Task: estimate the BLYP result for tetragonal MgZrZn (P4/nmm, #129).
Answer: cell volume per atom 20.6 Å3/atom

Q: What does PBEsol give for C2H8Cl2N4Se2Zn (P-1) (remark: doubtful)?
A: The directionally averaged hole effective mass (harmonic mean) is 4.236 m0.

Task: estimate the MACE-MPA-0 (machine-learned potential) result for MnFePt4Ga2 (P4/mmm).
Answer: elastic modulus C44 70.50 GPa, VRH Poisson's ratio 0.360, aggregate compressional wave velocity V_P 4.234 km s⁻¹, shear sound speed (polycrystalline) 1.982 km s⁻¹ and Debye temperature derived from elastic moduli 270.7 K

Task: estimate the MACE-MPA-0 (machine-learned potential) result for Pt5Ge (C2/m).
Answer: ΔE_f -0.20 eV per atom

Measurements on MgSe (F-43m) find a band gap of 4.05 eV (zinc blende, 300 K).
Task: estimate the HSE06 result for zinc-blende magnesium selenide.
Answer: calculated band gap 3.60 eV

Task: estimate the LDA result for tetragonal CoFeAl (I4mm, #107) (remark: doubtful: it includes the strain energy of another functional's geometry).
Answer: ΔE_f -0.31 eV per atom

Q: What does PBEsol give for Cs2KRbSe6 (Cm)?
A: The directionally averaged hole effective mass (harmonic mean) is 1.663 m0, the G_H is 8.43 GPa, the VRH Young's modulus is 21.38 GPa, the VRH Poisson's ratio is 0.269 and the aggregate compressional wave velocity V_P is 2.489 km s⁻¹.

Task: estimate the rev-vdW-DF2 result for trigonal Pd₃TeSSe₄ (P3m1, #156) (+1% biaxial strain in the (0001) plane).
Answer: average DOS within approximately ±0.2 eV of the Fermi level 0.449 states/eV per atom, strain energy per atom 1.618 meV per atom and ⟨σ_∥⟩ (tension positive) 1.266 GPa

Task: estimate the PET-OMat-S (machine-learned potential) result for tetragonal HfFeBC (P4/nmm, #129) (remark: not the ground state).
Answer: ΔE_f -0.59 eV per atom

Q: What does HSE06 give for monoclinic LiFeBr₂I₂ (C2, #5)?
A: The magnetization M is 0.00 μ_B/atom.

Task: estimate the r2SCAN+D3(BJ) result for Cd5Zn3Se6Te2 (R3m) (remark: doubtful: the gap is so narrow that the bands may be inverted).
Answer: directionally averaged hole effective mass (harmonic mean) 0.253 m0

Task: estimate the PET-OMAD-S (machine-learned potential) result for cubic TiNb₁₅ (Pm-3m, #221) (+2.4% biaxial strain in the (110) plane, other dimensions held).
Answer: strain energy per atom 17.82 meV per atom and ⟨σ_∥⟩ (tension positive) 6.567 GPa

Q: What does r2SCAN give for Rb2MgPo2 (Ibam)?
A: The directionally averaged hole effective mass (harmonic mean) is 1.344 m0.

Q: What does M06-HF give for triclinic C₁₄H₄S₁₂ (P-1, #2) (+3% uniaxial strain along [010], other dimensions held) (remark: doubtful: the cells may differ in a second way, such as a distortion that only some of them made, so their differences needn't come from the stated change)?
A: The calculated band gap is 7.13 eV.

Task: estimate the r2SCAN result for monoclinic TiSn₃S₄Te₄ (C2, #5) (+1.5% biaxial strain in the (100) plane, other dimensions held).
Answer: mean NN distance 2.639 Å, distance from sulfur to the closest atom in its first coordination shell 2.416 Å and longest S bond length in the first coordination shell 2.689 Å

Q: What does HSE06 give for tetragonal MnNi₂In₃ (P4/mmm, #123) (at 1.5 GPa)?
A: The average DOS within approximately ±0.4 eV of the Fermi level is 0.294 states/eV per atom and the largest local magnetic moment (spin contribution) is 4.351 μ_B.